DFT results

[PBEsol] MgCdHg4P4 [C2/m]: formation energy per atom = 0.12 eV/atom
[PBEsol] ordered Cs0.5Na0.5MgSb0.75As0.25 [I4mm, #107]: formation energy per atom = -0.55 eV/atom
[r²SCAN] TaNbCN [Cm]: formation energy per atom = -0.97 eV/atom
[vdW-DF-C09] Cd6Se5Te [P-3m1] (remark: doubtful: it includes the strain energy of another functional's geometry): formation energy per atom = -0.47 eV/atom